{"compound": "Co", "space_group": "Fm-3m", "system": "kink in the A-type step on the (111) surface, unreconstructed, from the vicinal (9 7 13) surface with kinks 6.1 Å apart and terraces 8.2 Å wide", "method": "DFT (PBEsol)", "lowering of the kink energy by relaxation [meV]": 31, "number of missing neighbours per kink (within 2.94 Å, beyond the straight step's)": 1}